Simulation summary

Within r2SCAN meta-GGA, ScCuIn2 (space group I4/mmm) is found to have a G of 43.8 GPa, an E-modulus of 111 GPa, a lateral contraction ratio ν of 0.27, a ρ of 7.24 g/cm^3, a bulk modulus −V(∂P/∂V) of 80.8 GPa and a universal anisotropy index (5G_V/G_R + K_V/K_R − 6) of 0.23.